DFT results

zirconium(IV) sulfide, 2D sheet, -0.75% uniaxial strain along the shortest lattice vector by HSE06 hybrid DFT → VBM depth below vacuum 6.90 eV
BP (P63/mmc) by DFT-LDA (remark: doubtful: it includes the strain energy of another functional's geometry) → total energy per atom referenced to the zinc-blende (B3) structure 478.7 meV atom⁻¹
LaLuAl2O6 (Imm2, No. 44), (100) biaxial strain, ε = -0.5% by DFT (PBEsol) (remark: doubtful) → directionally averaged hole effective mass (harmonic mean) 1.006 m_e
Sr3VSn2O9 (C2/c, No. 15) by PBE+U → cell parameter a 9.892 Å, unit cell dimension b 5.742 Å, lattice parameter c 13.94 Å, lattice angle β of the conventional cell 90.10 deg
Y2Bi2SbCl (P3m1, No. 156) by DFT-LDA (remark: doubtful: it includes the strain energy of another functional's geometry) → E_f -0.61 eV/atom
cubic SbRb3 by r2SCAN meta-GGA → average electron effective mass 0.15 m_e
MnP-type iridium monosilicide, applied [100]–[010] shear of +6.75% by r2SCAN meta-GGA (remark: without LO-TO splitting) → top zone-centre optical mode 440 cm^-1
ScGe2SbTe5 (P3m1, No. 156), (0001) biaxial strain, ε = +1.5% by rev-vdW-DF2 → cell parameter a 4.277 Å, lattice parameter c 16.85 Å, volumetric mass density 5.907 g/cm³, mean nearest-neighbor separation 2.947 Å, distance from germanium to the closest atom in its first coordination shell 2.926 Å, maximum distance from Ge to its first-shell neighbors 3.119 Å
BaSrZr2O6 (P4/mmm, No. 123) by DFT (PBEsol) → computed Eg^dir 3.460 eV
SnNbMoSe6 (P3m1, No. 156), pressurized to 8 GPa by rev-vdW-DF2 → (V − V0)/V0 -12.03 %
Sr2CrCoO6 (P4/mmm, No. 123) by SevenNet-0 (machine-learned potential) (remark: without LO-TO splitting) → top zone-centre optical mode 451 cm^-1
Ge3Pb5O8 (Imm2, No. 44) by r2SCAN meta-GGA → computed Eg^dir 1.314 eV
CsAlS2 (Fd-3m, No. 227) by DFT (PBEsol) → ν_VRH 0.366
ordered Sc0.5In0.5N (R-3m, No. 166), (10-10) biaxial strain, ε = +2% by DFT (PBE) (remark: without LO-TO splitting) → top zone-centre optical mode 546 cm^-1
GeBiSbSe4 (I-4m2, No. 119) by DFT (PBEsol) → volume per atom 26.0 Å3/atom
rhombohedral BFO by DFT (PBE) → E_f -1.21 eV/atom